Simulation summary

compound & space group & system & theory & remark & enthalpy with the R3c phase taken as zero [meV/atom] \\
\hline
BiScO3 & Pm-3m & at 5 GPa & AM05 & doubtful: it includes the strain energy of another functional's geometry & 311.5 \\
cubic AlBiO$_{3}$ & - & at 2.5 GPa & PET-OMAD-S (machine-learned potential) & - & 57.84 \\